Crystal; Space group; Case; Method; Remark; Result
Mo(110) (clean surface); -; ordered monolayer of the carboxylic acid C11H5F17O2 (R-COOH → RCOO* + ½ H2, R = 1H,1H,2H,2H-perfluorodecyl), grafting density 2.86 molecules/nm², 1 per simulation cell; BEEF-vdW on rev-vdW-DF2 geometries; "not checked against measurements; a carboxylate has bent over, and binds through its carbon too"; average reaction energy per adsorbate (uncoated surface and gas as reference, negative = favourable) -2.55 eV
diamond-cubic Ge; Fd3̄m; Sbᵢ diffusion, path: the lowest for long-range travel, charge +1; r2SCAN; "a rival form or path lies close; this method missed its lab check"; "migration energy Em at ΔV/V0 = -1.5% (hydrostatic) 0.820 eV; migration energy Em at ΔV/V0 = +1.5% (hydrostatic) 0.774 eV; migration energy at -2% biaxial strain in the (001) plane for the most favorable orientation 0.780 eV; migration energy at +2% biaxial strain in the (001) plane for the most favorable orientation 0.645 eV; minimum hopping barrier among orientations at ε = -1% under uniaxial stress σ ∥ [110] 0.768 eV; minimum hopping barrier among orientations at ε = +1% under uniaxial stress σ ∥ [110] 0.730 eV"
Cu(100) (clean surface); -; ordered monolayer of the phosphonic acid C18H39O3P (R-PO(OH)2 → RPO3H* + ½ H2, R = octadecyl), grafting density 5.26 molecules/nm², 2 per simulation cell; r2SCAN+rVV10 on rev-vdW-DF2 geometries; not checked against measurements; bare-surface work function Φ0 4.66 eV
gas-phase reaction Co(CO)3(NO) → Co(CO)2(NO) + CO; -; -; a collision-limit estimate on r2SCAN-D4//PBE0-D3(BJ); "not checked against measurements; the functionals disagree widely; the program warned about an electronic state"; "log10 of the upper limit to the high-pressure-limit rate constant (s⁻¹) at 200 °C -2.2; log10 of the upper limit to the high-pressure-limit rate constant (s⁻¹) at 300 °C 1.4; log10 of the upper limit to the high-pressure-limit rate constant (s⁻¹) at 400 °C 4.0"
amorphous In-Ga-Zn oxide (In:Ga:Zn = 2:2:1); -; In atom (bonded to 5 O at 2.03 to 2.29 Å), defect-free, quenched sample 5; r2SCAN with semicore states; "such values missed their lab check, which had only other elements; a learned potential made the glass"; ¹¹⁵In quadrupolar coupling constant C_Q -294 MHz
amorphous In-Zn oxide (In:Zn = 1:3); -; "O atom (of a hydroxyl; neighbours Zn at 2.16 Å (which has 4 O), In at 2.25 Å (5 O), Zn at 2.26 Å (5 O); H at 0.974 Å; 0.97 Å from the defect) at interstitial H (charge +1; as a hydroxyl; nearest metals Zn at 2.2 Å, Zn at 2.3 Å, In at 2.7 Å, In at 2.8 Å and Zn at 2.9 Å)"; r2SCAN; "not checked against measurements; a learned potential made the glass; without the cell's charged background, about 0.2 eV higher per unit of positive charge; with the core hole its sign may differ"; "O 1s BE shift (initial state only) vs. mean O BE of the defect-free film 0.90 eV; initial-state contribution to the O 1s binding energy shift, referenced to the same atom with no defect present 1.11 eV"
cyclo[CH₂CH₂CH₂CH₂CH₂CH](ads) → cyclo[CH₂CH₂CH₂CH₂CHCH](ads) + H(ads) over Si-terminated Mo₃Si (110); -; -; optB88-vdW//rev-vdW-DF2; the same calculation in rev-vdW-DF2 missed its lab check; reaction barrier measured from the adsorbed reactant 1.26 eV
a 4-atom In cluster on monolayer MoS2; -; unreacted with the surface; PBEsol; "the same calculation in r2SCAN+rVV10 missed its lab check; a larger cell may hold a lower, longer shape"; energy of the heaped or upright form less the flat-lying form 0.60 eV